Calculations on CH3CH2OH* → CH2CH2OH* + H* on Ir(111) precovered with 7.8 CO/nm² (1.03 nm² cell) with RPBE//rev-vdW-DF2 (remark: the layer rearranges into a higher form than its reference, and a lower one may exist; the barrier may be too high, as the path starts above the reactants' lowest state) yield a reverse activation barrier from the separately adsorbed products of 0.71 eV. Calculations on SiH3/Rh(111) precovered with hfac at a density of 1.3 nm⁻² (1.57 nm² cell, hfac: hexafluoroacetylacetonate) with rev-vdW-DF2 yield a shortest bond from adsorbate Si to surface Rh of 2.28 Å, a shortest bond from adsorbate H to surface Rh of 1.61 Å and a longest Si-H bond length within the adsorbate of 1.90 Å. With r2SCAN meta-GGA, we obtain for Fe migration by the vacancy mechanism in Ta2N (P-31m) (on Ta's site, paired with a vacancy of Ta) (remark: this method missed its lab check) an activation energy of diffusion at a fixed vacancy concentration of 2.97 eV. With DD-PBE0 on HSE06 geometries, we obtain for the niobium–sulfur complex (Nb_Hf–S_O) in monoclinic HfO2 (P2_1/c) (charge -1, spin 1, on the O site with 3 Hf at a mean 2.08 Å, about C1 symmetry, nucleus: Hf with 6 O at 2.04 to 2.34 Å and 1 S at 2.37 Å, 4.41 Å from the atom with the most spin) (remark: hardly checked against measurements for such a metal; the isotropic part lacks core polarization) an isotropic ¹⁷⁷Hf hyperfine coupling a of 9.91 MHz and an axial ¹⁷⁷Hf hyperfine coupling b (A∥ = a + 2b) of 0.65 MHz. With PBEsol on r2SCAN geometries, we obtain for an extra Ir atom in amorphous SiO2 with one OH group to six Si (charge 0, mean over cells' lowest sites) (remark: not checked against measurements; the glass is a bond-switching model) a solution energy (against bulk Ir) of 4.55 eV and a solution energy (against a free Ir atom) of -3.83 eV. With GGA-PBEsol, we obtain for a single Ru adatom at an A step (with a square microfacet), with Cu in every third site of its edge, of Ru(0001) (remark: the same calculation in r2SCAN+rVV10 missed its lab check on barriers; the added element's arrangement is assumed) a Ehrlich-Schwoebel barrier by exchange (descent saddle less terrace saddle) of 0.041 eV. With r2SCAN meta-GGA, we obtain for an O atom (bonded to 2 Ga and 1 Zn at 1.82 to 1.94 Å) in amorphous mixed oxide of indium, gallium and zinc in the atomic proportions 1:4:1 (defect-free, quenched sample 6) (remark: such values missed their lab check; a learned potential made the glass) a quadrupole coupling C_Q of ¹⁷O of 5.51 MHz and a field-gradient asymmetry η of 0.36. With r2SCAN meta-GGA, we obtain for an In atom (bonded to 6 O; 3.46 Å from the defect) at interstitial H (charge -1; as H on metal; nearest metals Zn at 1.6 Å, In at 2.6 Å, Zn at 2.7 Å, Ga at 3.1 Å and Zn at 3.1 Å) in amorphous mixed oxide of indium, gallium and zinc in the atomic proportions 5:1:6 (remark: such values missed their lab check, which had only other elements; a learned potential made the glass; usually not the lowest form at this charge; includes a lasting rearrangement of the glass) a quadrupole coupling C_Q of ¹¹⁵In of -314 MHz and a field-gradient asymmetry η of 0.41.